First-principles data

Q: What does DFT-r2SCAN give for an O atom (bonded to 3 In and 1 Ga; 3.35 Å from the defect) at an O vacancy (charge +2; the missing O was bonded to 3 In; nearest metals In at 2.3 Å, In at 2.6 Å, In at 2.7 Å, Ga at 2.8 Å and Ga at 3.1 Å) in a-InGaZnO4 (cooling rate 3 K/ps) (remark: not checked against measurements; a learned potential made the glass; without the cell's charged background, about 0.2 eV higher per unit of positive charge; with the core hole its sign may differ)?
A: The O 1s binding energy shift in the initial-state approximation, relative to the O mean in the pristine film is 0.34 eV and the ΔEB(O 1s, initial state) with respect to the same site in the defect-free cell is 0.12 eV.